DFT-r2SCAN run on a-InGaZnO4, O atom (bonded to 2 In, 1 Ga and 1 Zn; 2.98 Å from the defect) at interstitial H (charge -1; as H on metal; nearest metals Zn at 1.7 Å, In at 2.1 Å, Zn at 2.9 Å, Ga at 3.0 Å and In at 3.2 Å) (remark: such values missed their lab check; a learned potential made the glass; usually not the lowest form at this charge; includes a lasting rearrangement of the glass) finished: ¹⁷O quadrupolar coupling constant C_Q = -3.12 MHz, asymmetry ηQ of the quadrupole coupling tensor = 0.36
ωB97M-V//r²SCAN+rVV10 run on a-SiO2 with a surface OH coverage of 4.1 per nm², reaction O-H* + HfCl4 → O-HfCl3* + HCl at a full inhibitor layer of trimethoxy(propyl)silane (bound by Si(nPr)(OMe)3 + H* → SiC5H13O2* + CH4O; 2.8 per nm²), less one molecule per cell,, 1.45 nm² supercell (remark: not checked against measurements; one patch of a glass that a learned potential made; the slab has a lower form) finished: reaction energy to the adsorbed products, relative to the separated reactants = -1.26 eV